First-principles data

compound & space group & method & real dielectric function ε$_1$(633 nm) & imaginary part of the relative permittivity at 633 nm \\
\hline
rhombohedral Ag$_4$Mg$_3$La & R$\bar{3}$m & r2SCAN & -11 & 14 \\
orthorhombic WTaTi$_2$ & Imma & r2SCAN & -1.9 & 18 \\
tetragonal Pd$_5$CoP & P4/mmm & r2SCAN & -2.8 & 24 \\
PaRuPH & P4/nmm & r2SCAN & 9.2 & 19 \\
Y4Ge3 & I-43d & r2SCAN & 4.6 & 17 \\
ScCoRuSi2 & I-4m2 & r2SCAN & -2.6 & 18 \\
monoclinic Ni$_5$Si$_2$ & C2/c & r2SCAN & -4.9 & 16 \\
orthorhombic ordered Mg$_{1.5}$Zn$_{0.5}$In & Ibam & r2SCAN & -24 & 43 \\
monoclinic La$_6$SbAs$_2$P$_3$ & C2/m & r2SCAN+rVV10 & 7.6 & 8.2 \\
La₂PtZnIn & P2₁/m & r2SCAN & -1.2 & 19 \\
trigonal Ni$_2$ScCaP$_2$ & P$\bar{3}$m1 & r2SCAN & 3.2 & 8.9 \\
La3Mg7In2 & R-3m & r2SCAN & -13 & 20 \\
Hf2Co3Si & P63/mmc & r2SCAN & -1.8 & 25 \\
monoclinic Zr$_4$Hf$_2$Sc$_5$ & C2/m & r2SCAN & 2.4 & 21 \\
tetragonal PtMgBa & P4/nmm & r2SCAN & -5.4 & 12 \\
orthorhombic PdSc$_3$ & Pnma & r2SCAN & -2.9 & 19 \\